Ga3PNSb [Cm] by SevenNet-0 (machine-learned potential) => θD from elastic constants 179.9 K